| Formula | Symmetry | Case | Theory | Remark | Result |
|---|---|---|---|---|---|
| gas-phase silylation reaction Al(CH3)3 + SiH2Cl2 → Al(SiHCl2)(CH3)2 + CH4 | - | - | transition-state theory with Eckart tunneling on ωB97M-V//ωB97X-D3(BJ) | not checked against measurements | log₁₀[k∞(100 °C)/(cm³ molec⁻¹ s⁻¹)] -32.3; log₁₀[k∞(200 °C)/(cm³ molec⁻¹ s⁻¹)] -28.6; log₁₀[k∞(300 °C)/(cm³ molec⁻¹ s⁻¹)] -26.1; log₁₀[k∞(400 °C)/(cm³ molec⁻¹ s⁻¹)] -24.3 |
| β-Si3N4 | P63/m | Se on N's site, on the N site with 3 Si neighbours at a mean 1.73 Å, net spin 0 μB at charge +1 and 1 μB at charge 0, in a metastable form at charge +1 | DD-r2SCAN | one charge is never the lowest (negative U); one vibration describes it poorly; from an extrapolated curve; such values missed their lab check | S (q = 0, from the q = +1 geometry) 60 |